{"formula": "HfW2TiO8", "sg": "P2/m", "case": "-2.4% biaxial strain in the (001) plane", "xc": "r2SCAN", "cell parameter a [Å]": 4.694, "unit-cell edge length b [Å]": 2.884, "lattice parameter c [Å]": 9.920, "density [g/cm^3]": 8.930, "average distance from each atom to its closest neighbor [Å]": 1.980, "shortest W–X distance (X in the first shell) [Å]": 1.908}
{"formula": "rhombohedral FeNi₂TeO₆", "sg": "No. 146", "xc": "PBE+U", "cell parameter a [Å]": 5.232, "lattice parameter c [Å]": 14.10}
{"formula": "trigonal ordered GeS₁.₂₅Se₀.₇₅", "sg": "No. 156", "xc": "PBE+D3(BJ)", "cell parameter a [Å]": 3.475, "lattice parameter c [Å]": 23.33, "density [g/cm^3]": 4.679, "average distance from each atom to its closest neighbor [Å]": 2.469, "shortest Se–X distance (X in the first shell) [Å]": 2.530, "distance from selenium to the furthest atom in its first coordination sphere [Å]": 2.538}
{"formula": "hexagonal LaCo₃As₃", "sg": "No. 194", "xc": "PBE", "cell parameter a [Å]": 4.042, "lattice parameter c [Å]": 18.20}
{"formula": "Ga3AlN4", "sg": "Pm", "case": "-1.5% biaxial strain in the (001) plane", "xc": "PBE", "cell parameter a [Å]": 5.116, "unit-cell edge length b [Å]": 3.147, "lattice parameter c [Å]": 5.583, "density [g/cm^3]": 5.397, "average distance from each atom to its closest neighbor [Å]": 1.922, "shortest Al–X distance (X in the first shell) [Å]": 1.893}
{"formula": "monoclinic ordered Ge₀.₅Si₀.₅O₂", "sg": "No. 14", "case": "+0.5% axial strain in the [100] direction", "xc": "PBE", "cell parameter a [Å]": 5.183, "unit-cell edge length b [Å]": 4.347, "lattice parameter c [Å]": 5.162, "density [g/cm^3]": 5.171, "average distance from each atom to its closest neighbor [Å]": 1.795, "shortest O–X distance (X in the first shell) [Å]": 1.769}
{"formula": "orthorhombic NiAl₂", "sg": "No. 71", "xc": "PBE", "cell parameter a [Å]": 3.159, "unit-cell edge length b [Å]": 3.210, "lattice parameter c [Å]": 7.997, "density [g/cm^3]": 4.614, "average distance from each atom to its closest neighbor [Å]": 2.550, "shortest Ni–X distance (X in the first shell) [Å]": 2.584}
{"formula": "tetragonal BaCrSb₂", "sg": "No. 139", "case": "at 6 GPa", "xc": "PBE", "cell parameter a [Å]": 4.242, "lattice parameter c [Å]": 23.92, "density [g/cm^3]": 6.680, "average distance from each atom to its closest neighbor [Å]": 2.939, "shortest Sb–X distance (X in the first shell) [Å]": 2.685, "distance from antimony to the furthest atom in its first coordination sphere [Å]": 2.999}
{"formula": "nitratine (NaNO₃)", "sg": "No. 167", "xc": "PBEsol", "cell parameter a [Å]": 5.113, "lattice parameter c [Å]": 16.44, "density [g/cm^3]": 2.275, "average distance from each atom to its closest neighbor [Å]": 1.488, "shortest O–X distance (X in the first shell) [Å]": 1.261, "distance from oxygen to the furthest atom in its first coordination sphere [Å]": 1.261, "lab value": "a = 5.07, c = 16.829 Å (soda niter (calcite type), 298 K, X-ray diffraction), density 2260 kg/m³ (solid)"}
{"formula": "HfTiO4", "sg": "I-4m2", "case": "at 5 GPa", "xc": "PBEsol", "cell parameter a [Å]": 3.862, "lattice parameter c [Å]": 9.875, "density [g/cm^3]": 6.548, "average distance from each atom to its closest neighbor [Å]": 1.962, "lab value": "HfTiO4 (Pbcn) at ambient pressure: density 7.21 g/cm³"}
{"formula": "PbSnSTe", "sg": "Pmm2", "xc": "PBEsol", "cell parameter a [Å]": 4.310, "unit-cell edge length b [Å]": 6.135, "lattice parameter c [Å]": 4.408, "density [g/cm^3]": 6.916, "average distance from each atom to its closest neighbor [Å]": 2.926}
{"formula": "NaNiAlF6", "sg": "P321", "xc": "PBE+U", "cell parameter a [Å]": 8.765, "lattice parameter c [Å]": 4.690}
{"formula": "cubic BaTiO3", "sg": "Pm-3m", "case": "at 4 GPa", "xc": "PBEsol", "cell parameter a [Å]": 3.942, "density [g/cm^3]": 6.322, "average distance from each atom to its closest neighbor [Å]": 2.134, "mean distance d_avg of the 6 nearest atoms from the Ti site [Å]": 1.971, "lab value": "BaTiO3 (E2_1 (perovskite type), Pm-3m) at ambient pressure: a = 3.98 Å; BaTiO3 (cubic, Pm-3m) at ambient pressure: density 6.017 g/cm³ (above 393 K)"}
{"formula": "rutile SnO₂", "case": "(001) biaxial strain, ε = -0.8%", "xc": "PBEsol", "cell parameter a [Å]": 4.735, "lattice parameter c [Å]": 3.236, "density [g/cm^3]": 6.900, "average distance from each atom to its closest neighbor [Å]": 2.051, "shortest Sn–X distance (X in the first shell) [Å]": 2.051, "distance from tin to the furthest atom in its first coordination sphere [Å]": 2.073, "lab value": "unstrained SnO2 (rutile, P42/mnm): a = 4.737, c = 3.186 Å (low temperature); unstrained SnO2 (tetragonal, P42/mnm): density 6.85 g/cm³ (298 K)"}
{"formula": "rhombohedral BaYbPBr", "sg": "No. 160", "case": "-3.6% axial strain in the [0001] direction", "xc": "PBE", "cell parameter a [Å]": 4.486, "lattice parameter c [Å]": 21.74, "density [g/cm^3]": 5.539, "average distance from each atom to its closest neighbor [Å]": 3.032, "shortest Yb–X distance (X in the first shell) [Å]": 2.902, "distance from ytterbium to the furthest atom in its first coordination sphere [Å]": 3.197}
{"formula": "W3MoO12", "sg": "I4mm", "case": "+1.6% uniaxial strain along [001]", "xc": "r2SCAN", "cell parameter a [Å]": 7.492, "lattice parameter c [Å]": 8.091, "density [g/cm^3]": 6.138, "average distance from each atom to its closest neighbor [Å]": 1.817, "shortest Mo–X distance (X in the first shell) [Å]": 1.717, "distance from molybdenum to the furthest atom in its first coordination sphere [Å]": 1.894}
{"formula": "hexagonal W₆ZnSiSe₆", "sg": "No. 174", "case": "+0.75% axial strain in the [0001] direction", "xc": "PBE", "cell parameter a [Å]": 8.264, "lattice parameter c [Å]": 4.630, "density [g/cm^3]": 10.13, "average distance from each atom to its closest neighbor [Å]": 2.667, "shortest W–X distance (X in the first shell) [Å]": 2.597, "distance from tungsten to the furthest atom in its first coordination sphere [Å]": 2.799}
{"formula": "rhombohedral Mg₃IrFeO₆", "sg": "No. 167", "xc": "PBE+U", "cell parameter a [Å]": 8.567, "lattice parameter c [Å]": 11.13}
{"formula": "orthorhombic AgInSTe", "sg": "No. 24", "case": "-1.5% axial strain in the [010] direction", "xc": "PBEsol", "cell parameter a [Å]": 6.059, "unit-cell edge length b [Å]": 6.099, "lattice parameter c [Å]": 12.12, "density [g/cm^3]": 5.671, "average distance from each atom to its closest neighbor [Å]": 2.577, "shortest Ag–X distance (X in the first shell) [Å]": 2.513}
{"formula": "rock salt YS", "sg": "No. 225", "xc": "PBEsol", "cell parameter a [Å]": 5.459, "density [g/cm^3]": 4.939, "average distance from each atom to its closest neighbor [Å]": 2.730, "lab value": "a = 5.466 Å (NaCl type), density 4.83 g/cm³"}
{"formula": "monoclinic ordered Sn₀.₃₇₅Ge₀.₆₂₅", "sg": "No. 6", "xc": "r2SCAN", "cell parameter a [Å]": 7.388, "unit-cell edge length b [Å]": 4.254, "lattice parameter c [Å]": 7.426, "density [g/cm^3]": 5.429, "average distance from each atom to its closest neighbor [Å]": 2.562, "β (conventional cell) [°]": 109.5}
{"formula": "orthorhombic Dy₅V₃C", "sg": "No. 63", "xc": "PBE", "cell parameter a [Å]": 15.28, "unit-cell edge length b [Å]": 8.774, "lattice parameter c [Å]": 6.353}
{"formula": "tetragonal Sc₆HgAlC₂", "sg": "No. 123", "case": "(001) biaxial strain, ε = -0.75%", "xc": "PBEsol", "cell parameter a [Å]": 4.427, "lattice parameter c [Å]": 9.023, "density [g/cm^3]": 4.894, "average distance from each atom to its closest neighbor [Å]": 2.406, "shortest Hg–X distance (X in the first shell) [Å]": 3.131, "distance from mercury to the furthest atom in its first coordination sphere [Å]": 3.177}
{"formula": "tetragonal ordered InP₀.₅As₀.₅", "sg": "No. 115", "case": "(001) biaxial strain, ε = +2.25%", "xc": "PBEsol", "cell parameter a [Å]": 4.318, "lattice parameter c [Å]": 5.818, "density [g/cm^3]": 5.135, "average distance from each atom to its closest neighbor [Å]": 2.590, "shortest P–X distance (X in the first shell) [Å]": 2.576, "distance from phosphorus to the furthest atom in its first coordination sphere [Å]": 2.576}
{"formula": "rhombohedral TiMoN₂", "sg": "No. 166", "case": "at 6 GPa", "xc": "PBE", "cell parameter a [Å]": 2.989, "lattice parameter c [Å]": 14.99, "density [g/cm^3]": 7.379, "average distance from each atom to its closest neighbor [Å]": 2.110, "shortest Ti–X distance (X in the first shell) [Å]": 2.088, "distance from titanium to the furthest atom in its first coordination sphere [Å]": 2.088}
{"formula": "orthorhombic W₃MoSe₆Te₂", "sg": "No. 25", "xc": "PBE+D3(BJ)", "cell parameter a [Å]": 3.332, "unit-cell edge length b [Å]": 13.08, "lattice parameter c [Å]": 5.757, "density [g/cm^3]": 9.111, "average distance from each atom to its closest neighbor [Å]": 2.562, "shortest W–X distance (X in the first shell) [Å]": 2.521}
{"formula": "FeCoNb2O8", "sg": "Cm", "xc": "PBE+U", "cell parameter a [Å]": 9.087, "unit-cell edge length b [Å]": 6.690, "lattice parameter c [Å]": 6.149, "β (conventional cell) [°]": 132.5}
{"formula": "hexagonal ZnTe", "sg": "No. 186", "xc": "PBEsol", "cell parameter a [Å]": 4.286, "lattice parameter c [Å]": 14.05, "density [g/cm^3]": 5.734, "average distance from each atom to its closest neighbor [Å]": 2.625, "lab value": "ZnTe (F-43m): density 5.64 g/cm³ (300 K)"}
{"formula": "Hf2WTiO8", "sg": "Cmm2", "case": "-3.6% uniaxial strain along [001]", "xc": "PBEsol", "cell parameter a [Å]": 6.744, "unit-cell edge length b [Å]": 6.848, "lattice parameter c [Å]": 5.964, "density [g/cm^3]": 8.640, "average distance from each atom to its closest neighbor [Å]": 1.986, "shortest Hf–X distance (X in the first shell) [Å]": 2.031}
{"formula": "trigonal LiCuInGaO₄", "sg": "No. 156", "xc": "PBE", "cell parameter a [Å]": 3.183, "lattice parameter c [Å]": 11.55, "density [g/cm^3]": 5.227, "average distance from each atom to its closest neighbor [Å]": 1.890}
{"formula": "Zr3Ag4Ge2", "sg": "P-62m", "case": "-1% biaxial strain in the (0001) plane", "xc": "PBE", "cell parameter a [Å]": 6.873, "lattice parameter c [Å]": 4.132, "density [g/cm^3]": 8.353, "average distance from each atom to its closest neighbor [Å]": 2.711, "shortest Ge–X distance (X in the first shell) [Å]": 2.600, "distance from germanium to the furthest atom in its first coordination sphere [Å]": 2.915}
{"formula": "orthorhombic Zr₂CoNiIn", "sg": "No. 65", "case": "(001) biaxial strain, ε = +1.5%", "xc": "PBEsol", "cell parameter a [Å]": 10.22, "unit-cell edge length b [Å]": 10.31, "lattice parameter c [Å]": 3.189, "density [g/cm^3]": 8.199, "average distance from each atom to its closest neighbor [Å]": 2.651, "shortest Zr–X distance (X in the first shell) [Å]": 2.593}